Calculated properties

crystal	theory	shortest N-Al distance (adsorbate N, surface Al) [Å]	d_C–H of the adsorbed species [Å]	d_C–N of the adsorbed species [Å]	d_N–H of the adsorbed species [Å]
CH3NH2 adsorbed on Al/Ni-terminated NiAl(110)	rev-vdW-DF2	2.09	1.10	1.48	1.03